Simulation summary

r2SCAN run on CaTiNb2N5 (#11) finished: V/N = 13 Å³/atom